Formula & Space group & Theory & Remark & V/N [A^3/atom] \\
\hline
Sb2Sr2CaFe2O8 & I4/mmm & r2SCAN+rVV10 & doubtful & 14 \\